First-principles data

Q: What does PBE0-D3(BJ)//ωB97X-D3(BJ) give for the gas-phase reaction MoOF4 + Si(OH)(NH2)3 → MoO(OSi(NH2)3)F3 + HF (second reactant: a molecular model of a silanol on nitride; surface modeled: silicon nitride) (remark: not checked against measurements)?
A: The enthalpy barrier at 298 K with respect to the free reactants on the singlet potential energy surface is -7.4 kJ mol⁻¹.

Task: estimate the PW6B95-D3(BJ)//ωB97X-D3(BJ) result for the gas-phase protolysis MoF6 + HI → MoF5I + HF (remark: the same calculation in ωB97M-V missed its lab check on activation energies).
Answer: enthalpy barrier at 298 K with respect to the free reactants on the singlet potential energy surface 94.0 kJ mol⁻¹

Task: estimate the PBE0-D3(BJ) result for the gas-phase reaction InEt3 + H2O → InEt2(OH) + C2H6 (remark: not checked against measurements; the barrier from the reactants' complex may be much higher).
Answer: ΔH‡ (298 K), one step, relative to separated reactants 26.6 kJ mol⁻¹ and ΔS‡ (298 K, 1 bar), one step, relative to separated reactants -154 J/(mol K)

Task: estimate the ωB97M-V//PBE0-D3(BJ) result for the gas-phase reaction Nb(OtBu)5 + H2O → Nb(OH)(OtBu)4 + tBuOH (remark: not checked against measurements; the saddle lies below the separated products; the reactants first form a complex; the barrier from the reactants' complex may be much higher).
Answer: ΔH‡ (298 K), one step, relative to separated reactants -21.3 kJ mol⁻¹, Gibbs free energy of activation at 298 K and 1 bar (one step, relative to separated reactants) 31 kJ mol⁻¹, Gibbs free energy of activation at 500 K and 1 bar (one step, relative to separated reactants) 66 kJ mol⁻¹ and Gibbs free energy of activation at 700 K and 1 bar (one step, relative to separated reactants) 100 kJ mol⁻¹